First-principles data

At the PBEsol on HSE06 geometries level, the V_As–V_Ga pair in cubic gallium arsenide (charge -1, spin 1/2, about Cs symmetry, nucleus: As with 4 Ga at 2.45 to 2.47 Å, 2.47 Å from the atom with the most spin) (remark: this charge is never the stable one; the isotropic part lacks core polarization; in a test radical the isotropic part was over 25% off the all-electron value) shows an isotropic ⁷⁵As hyperfine coupling a of 45.4 MHz and an axial ⁷⁵As hyperfine coupling b (A∥ = a + 2b) of 15.4 MHz. At the HSE06 hybrid DFT level, the As_Si–As_Si pair in α-quartz silica (space group #154) (charge +1, spin 1/2, about C1 symmetry, nucleus: As with 4 O at 1.71 to 2.00 Å, part of the defect and with the most spin) (remark: this charge is never the stable one; the isotropic part lacks core polarization; in a test radical the isotropic part was over 25% off the all-electron value) shows an isotropic ⁷⁵As hyperfine coupling a of 4357 MHz and an axial ⁷⁵As hyperfine coupling b (A∥ = a + 2b) of 90.6 MHz. According to r2SCAN on HSE06 geometries, As_i in diamond cubic silicon (space group #227) (charge 0, spin 1/2, about Cs symmetry, nucleus: As with 3 Si at 2.27 to 2.71 Å, part of the defect and with the most spin) (remark: the isotropic part lacks core polarization; in a test radical the isotropic part was over 25% off the all-electron value) has an isotropic ⁷⁵As hyperfine coupling a of 3.73 MHz and an axial ⁷⁵As hyperfine coupling b (A∥ = a + 2b) of 144 MHz.